DFT results

- Mg2CdZnS4 (space group Amm2): PBEsol average electron effective mass 0.20 m0
- Ga$_{5}$Al$_{3}$P$_{8}$ (space group R3m): r2SCAN average electron effective mass 0.40 m0
- LaYV$_{2}$O$_{8}$ (space group I-4m2): LDA average electron effective mass 1.07 m0
- Ba$_{3}$Zn$_{2}$P$_{4}$ (space group C2/m): HISS average electron effective mass 0.34 m0
- Mo2SSe2Te (space group Pm): rVV10 (remark: doubtful) average electron effective mass 0.75 m0
- Cs$_{2}$MgI$_{2}$Cl$_{2}$ (space group I4/mmm): PBEsol average electron effective mass 0.39 m0
- CsLiCdO$_{2}$ (space group P3m1): MVS average electron effective mass 0.36 m0
- KRhTe$_{2}$ (space group P-3m1): r2SCAN average electron effective mass 0.28 m0